Formula & Symmetry & System & Method & Remark & Result \\
\hline
NbW & No. 129 & (001) face, 6.5 Å slab & TM & - & density of electronic states g(E) within roughly 0.2 eV on either side of the Fermi level 1.663 states/eV per atom \\
ThOPo & No. 129 & - & rVV10 & without LO-TO splitting & top zone-centre optical mode 411 cm-1 \\
Nb13Rh3 & No. 38 & Ag at the Rh position (next to 12 Nb and 2 Rh), 1/6 substitution & r²SCAN & - & density of electronic states g(E) within roughly 0.4 eV on either side of the Fermi level 0.816 states/eV per atom \\
MnCoPt2Ni2 & P2/m & (110) surface, 13.7 Å film & PBEsol & - & magnetic moment 1.14 μB/atom \\
HfZrS2Se2 & P2/m & P substituting for Se (next to 3 Zr), 1 in 8 & SevenNet-l3i5 (machine-learned potential) & doubtful: it includes the strain energy of another functional's geometry & substitution energy 1.65 eV \\
Zr3Nb2TaGe4 & No. 10 & - & MS-PBEl & - & density of electronic states g(E) within roughly 0.4 eV on either side of the Fermi level 0.397 states/eV per atom \\
Ni3Au2In2 & No. 166 & Ga at the In position, with 12.5% gallium & SOGGA & - & density of electronic states g(E) within roughly 0.4 eV on either side of the Fermi level 0.588 states/eV per atom \\
pyrite IrO2 & - & Se at the O position, 1/16 substitution & PBEsol & - & density of electronic states g(E) within roughly 0.4 eV on either side of the Fermi level 0.562 states/eV per atom \\
Ag2CdSiS3Se & No. 8 & Sb at the Se position, 1/4 substitution & LDA & doubtful & net spin magnetic moment per cell 0.493 μB; largest atomic spin magnetic moment 0.208 μB \\
HfTi3P5 & Cm & - & r²SCAN & - & E_form -1.06 eV/atom \\
La2Zr2GeO9 & No. 12 & P at the O position (site 3 of 7), 1/18 substitution & PBEsol & - & net spin magnetic moment per cell 1 μB; largest atomic spin magnetic moment 0.376 μB \\
Sr2YSbO6 & P21/c & (010) surface, 11.7 Å film & PBEsol & - & surface energy per unit area 1.28 J/m^2 \\
KCrS2 & P-3m1 & (10-10) surface, 12.4 Å film & SCAN & - & E_vac − E_VBM 4.31 eV \\
Sc4AsSe3 & No. 139 & - & PET-OMat-S (machine-learned potential) & - & average volume per atom 20.6 A^3/atom \\
MnNiF6 & No. 148 & (11-20) face, 4.9 Å slab & PBEsol+DMFT & - & largest screened d-shell local moment in the paramagnetic phase 2.968 μB; largest equal-time local magnetic moment of any d shell 3.066 μB \\
CaRuO3 & R-3c & (11-20) surface, 8.2 Å film & PBEsol & - & mean distance to the closest neighbouring atom 2.003 Å; separation of the film's two opposite outermost atomic planes 7.474 Å; closest atom–atom distance 1.857 Å \\